Simulation summary

Formula, Symmetry, Case, Method, Result
PdNb2S4Se2, C2/m, "ultrathin sheet, thickness 1 layer", vdW-DF3-opt2, density of electronic states g(E) within roughly 0.2 eV on either side of the Fermi level 0.178 states/eV per atom
hcp Sn, -, -, MS0, density of electronic states g(E) within roughly 0.2 eV on either side of the Fermi level 0.489 states/eV per atom; Fermi-surface average of v_F 13.14 10⁵ m/s
V2RhPt3 (110) surface, Pmm2, 6.6 Å slab, HISS, density of electronic states g(E) within roughly 0.2 eV on either side of the Fermi level 0.546 states/eV per atom
Hf5Fe4Pd, P4/mmm, -, DFT-PBEsol, density of electronic states g(E) within roughly 0.2 eV on either side of the Fermi level 0.484 states/eV per atom; Hill shear modulus 74.52 GPa; polycrystalline Young's modulus (Hill) 196.7 GPa; elastic tensor component C11 328.4 GPa; elastic tensor component C12 92.88 GPa; elastic tensor component C13 121.2 GPa